formula, functional, shortest bond from adsorbate Ti to surface Si [Å], shortest bond from adsorbate Ti to surface Ti [Å], shortest bond from adsorbate N to surface Ti [Å], shortest bond from adsorbate Cl to surface Ti [Å], Ti-N bond length within the adsorbate [Å], C-N bond length within the adsorbate [Å]
Ti(N(CH3)2)Cl adsorbed on Si/Ti-terminated C54-TiSi2(131) (axes a < b < c), rev-vdW-DF2, 2.51, 2.86, 2.13, 2.47, 2.06, 1.48